Relaxed structures from a DFT study of Cu3Sn (Pmmn); D0a structure, axes b < c < a, in tension along [100]

They can include metastable forms, forms that only their symmetry keeps from distorting, and reference structures, such as a clean host or a free molecule. Many lattices were held, and may come from another functional.

The crystal (Cu3Sn), relaxed in r2SCAN with its tensile strain held at 1% and its other strains free:
{"group": "Pmmn", "origin": 2, "cell": {"a": 4.275, "b": 5.526, "c": 4.761}, "sites": [["Cu", "2b", 0.25, 0.75, 0.7011], ["Cu", "4e", 0.25, 0.0036, 0.1558], ["Sn", "2a", 0.25, 0.25, 0.6592]]}

The crystal (Cu3Sn), relaxed in r2SCAN with its tensile strain held at 2.5% and its other strains free:
{"group": "Pmmn", "origin": 2, "cell": {"a": 4.259, "b": 5.608, "c": 4.731}, "sites": [["Cu", "2b", 0.25, 0.75, 0.7017], ["Cu", "4e", 0.25, 0.0044, 0.1571], ["Sn", "2a", 0.25, 0.25, 0.661]]}

The crystal (Cu3Sn), relaxed in r2SCAN with its tensile strain held at 5% and its other strains free:
{"group": "Pmmn", "origin": 2, "cell": {"a": 4.232, "b": 5.745, "c": 4.683}, "sites": [["Cu", "2b", 0.25, 0.75, 0.7032], ["Cu", "4e", 0.25, 0.0057, 0.1589], ["Sn", "2a", 0.25, 0.25, 0.6639]]}

The crystal (Cu3Sn), relaxed in r2SCAN with its tensile strain held at 7.5% and its other strains free:
{"group": "Pmmn", "origin": 2, "cell": {"a": 4.199, "b": 5.881, "c": 4.64}, "sites": [["Cu", "2b", 0.25, 0.75, 0.2052], ["Cu", "4e", 0.25, 0.0081, 0.6608], ["Sn", "2a", 0.25, 0.25, 0.1668]]}

The crystal (Cu3Sn), relaxed in r2SCAN with its tensile strain held at 12.5% and its other strains free:
{"group": "Pmmn", "origin": 2, "cell": {"a": 4.185, "b": 6.155, "c": 4.462}, "sites": [["Cu", "2b", 0.25, 0.75, 0.2054], ["Cu", "4e", 0.25, 0.0046, 0.6738], ["Sn", "2a", 0.25, 0.25, 0.1827]]}

The crystal (Cu3Sn), relaxed in r2SCAN with its tensile strain held at 8.75% and its other strains free:
{"group": "Pmmn", "origin": 2, "cell": {"a": 4.185, "b": 5.95, "c": 4.618}, "sites": [["Cu", "2b", 0.25, 0.75, 0.7066], ["Cu", "4e", 0.25, 0.0086, 0.1617], ["Sn", "2a", 0.25, 0.25, 0.6682]]}

The crystal (Cu3Sn), relaxed in r2SCAN with its tensile strain held at 11.25% and its other strains free:
{"group": "Pmmn", "origin": 2, "cell": {"a": 4.182, "b": 6.086, "c": 4.52}, "sites": [["Cu", "2b", 0.25, 0.75, 0.2058], ["Cu", "4e", 0.25, 0.0064, 0.6686], ["Sn", "2a", 0.25, 0.25, 0.1767]]}

The crystal (Cu3Sn), relaxed in r2SCAN with its tensile strain held at 10.63% and its other strains free:
{"group": "Pmmn", "origin": 2, "cell": {"a": 4.181, "b": 6.053, "c": 4.552}, "sites": [["Cu", "2b", 0.25, 0.75, 0.2062], ["Cu", "4e", 0.25, 0.0073, 0.6663], ["Sn", "2a", 0.25, 0.25, 0.1736]]}

The crystal (Cu3Sn), relaxed in r2SCAN with its tensile strain held at 10% and its other strains free:
{"group": "Pmmn", "origin": 2, "cell": {"a": 4.177, "b": 6.018, "c": 4.583}, "sites": [["Cu", "2b", 0.25, 0.75, 0.2071], ["Cu", "4e", 0.25, 0.0083, 0.6642], ["Sn", "2a", 0.25, 0.25, 0.171]]}

The crystal (Cu3Sn), relaxed in PBEsol with its tensile strain held at 1% and its other strains free:
{"group": "Pmmn", "origin": 2, "cell": {"a": 4.253, "b": 5.491, "c": 4.746}, "sites": [["Cu", "2b", 0.25, 0.75, 0.201], ["Cu", "4e", 0.25, 0.0032, 0.6557], ["Sn", "2a", 0.25, 0.25, 0.1579]]}

The crystal (Cu3Sn), relaxed in PBEsol with its tensile strain held at 2.5% and its other strains free:
{"group": "Pmmn", "origin": 2, "cell": {"a": 4.236, "b": 5.573, "c": 4.718}, "sites": [["Cu", "2b", 0.25, 0.75, 0.2015], ["Cu", "4e", 0.25, 0.0038, 0.6567], ["Sn", "2a", 0.25, 0.25, 0.1596]]}

The crystal (Cu3Sn), relaxed in PBEsol with its tensile strain held at 5% and its other strains free:
{"group": "Pmmn", "origin": 2, "cell": {"a": 4.207, "b": 5.709, "c": 4.67}, "sites": [["Cu", "2b", 0.25, 0.75, 0.203], ["Cu", "4e", 0.25, 0.0051, 0.6586], ["Sn", "2a", 0.25, 0.25, 0.1625]]}

The crystal (Cu3Sn), relaxed in PBEsol with its tensile strain held at 7.5% and its other strains free:
{"group": "Pmmn", "origin": 2, "cell": {"a": 4.176, "b": 5.845, "c": 4.625}, "sites": [["Cu", "2b", 0.25, 0.75, 0.2053], ["Cu", "4e", 0.25, 0.0069, 0.6607], ["Sn", "2a", 0.25, 0.25, 0.1654]]}

The crystal (Cu3Sn), relaxed in PBEsol with its tensile strain held at 12.5% and its other strains free:
{"group": "Pmmn", "origin": 2, "cell": {"a": 4.157, "b": 6.117, "c": 4.456}, "sites": [["Cu", "2b", 0.25, 0.75, 0.2053], ["Cu", "4e", 0.25, 0.0046, 0.6718], ["Sn", "2a", 0.25, 0.25, 0.1794]]}

The crystal (Cu3Sn), relaxed in PBEsol with its tensile strain held at 8.75% and its other strains free:
{"group": "Pmmn", "origin": 2, "cell": {"a": 4.162, "b": 5.913, "c": 4.601}, "sites": [["Cu", "2b", 0.25, 0.75, 0.2066], ["Cu", "4e", 0.25, 0.0078, 0.6619], ["Sn", "2a", 0.25, 0.25, 0.167]]}

The crystal (Cu3Sn), relaxed in PBEsol with its tensile strain held at 11.25% and its other strains free:
{"group": "Pmmn", "origin": 2, "cell": {"a": 4.155, "b": 6.049, "c": 4.511}, "sites": [["Cu", "2b", 0.25, 0.75, 0.2062], ["Cu", "4e", 0.25, 0.0065, 0.6677], ["Sn", "2a", 0.25, 0.25, 0.1743]]}

The crystal (Cu3Sn), relaxed in PBEsol with its tensile strain held at 10.63% and its other strains free:
{"group": "Pmmn", "origin": 2, "cell": {"a": 4.151, "b": 6.015, "c": 4.544}, "sites": [["Cu", "2b", 0.25, 0.75, 0.2072], ["Cu", "4e", 0.25, 0.0075, 0.6654], ["Sn", "2a", 0.25, 0.25, 0.1714]]}

The crystal (Cu3Sn), relaxed in PBEsol with its tensile strain held at 10% and its other strains free:
{"group": "Pmmn", "origin": 2, "cell": {"a": 4.152, "b": 5.981, "c": 4.568}, "sites": [["Cu", "2b", 0.25, 0.75, 0.2072], ["Cu", "4e", 0.25, 0.0079, 0.6638], ["Sn", "2a", 0.25, 0.25, 0.1694]]}

The crystal (Cu3Sn), relaxed in RPBE with its tensile strain held at 1% and its other strains free:
{"group": "Pmmn", "origin": 2, "cell": {"a": 4.374, "b": 5.662, "c": 4.897}, "sites": [["Cu", "2b", 0.25, 0.75, 0.202], ["Cu", "4e", 0.25, 0.0033, 0.6554], ["Sn", "2a", 0.25, 0.25, 0.1578]]}

The crystal (Cu3Sn), relaxed in RPBE with its tensile strain held at 2.5% and its other strains free:
{"group": "Pmmn", "origin": 2, "cell": {"a": 4.356, "b": 5.747, "c": 4.868}, "sites": [["Cu", "2b", 0.25, 0.75, 0.2022], ["Cu", "4e", 0.25, 0.0039, 0.6563], ["Sn", "2a", 0.25, 0.25, 0.1594]]}

The crystal (Cu3Sn), relaxed in RPBE with its tensile strain held at 5% and its other strains free:
{"group": "Pmmn", "origin": 2, "cell": {"a": 4.323, "b": 5.887, "c": 4.827}, "sites": [["Cu", "2b", 0.25, 0.75, 0.7038], ["Cu", "4e", 0.25, 0.0057, 0.1578], ["Sn", "2a", 0.25, 0.25, 0.662]]}

The crystal (Cu3Sn), relaxed in RPBE with its tensile strain held at 7.5% and its other strains free:
{"group": "Pmmn", "origin": 2, "cell": {"a": 4.293, "b": 6.027, "c": 4.783}, "sites": [["Cu", "2b", 0.25, 0.75, 0.7057], ["Cu", "4e", 0.25, 0.0077, 0.1591], ["Sn", "2a", 0.25, 0.25, 0.6644]]}

The crystal (Cu3Sn), relaxed in RPBE with its tensile strain held at 12.5% and its other strains free:
{"group": "Pmmn", "origin": 2, "cell": {"a": 4.275, "b": 6.307, "c": 4.61}, "sites": [["Cu", "2b", 0.25, 0.75, 0.7049], ["Cu", "4e", 0.25, 0.0056, 0.1696], ["Sn", "2a", 0.25, 0.25, 0.6782]]}

The crystal (Cu3Sn), relaxed in RPBE with its tensile strain held at 8.75% and its other strains free:
{"group": "Pmmn", "origin": 2, "cell": {"a": 4.281, "b": 6.097, "c": 4.755}, "sites": [["Cu", "2b", 0.25, 0.75, 0.2065], ["Cu", "4e", 0.25, 0.0083, 0.6605], ["Sn", "2a", 0.25, 0.25, 0.1663]]}

The crystal (Cu3Sn), relaxed in RPBE with its tensile strain held at 11.25% and its other strains free:
{"group": "Pmmn", "origin": 2, "cell": {"a": 4.27, "b": 6.237, "c": 4.675}, "sites": [["Cu", "2b", 0.25, 0.75, 0.7061], ["Cu", "4e", 0.25, 0.0078, 0.1653], ["Sn", "2a", 0.25, 0.25, 0.6727]]}

The crystal (Cu3Sn), relaxed in RPBE with its tensile strain held at 10% and its other strains free:
{"group": "Pmmn", "origin": 2, "cell": {"a": 4.27, "b": 6.167, "c": 4.728}, "sites": [["Cu", "2b", 0.25, 0.75, 0.7069], ["Cu", "4e", 0.25, 0.009, 0.1621], ["Sn", "2a", 0.25, 0.25, 0.6686]]}
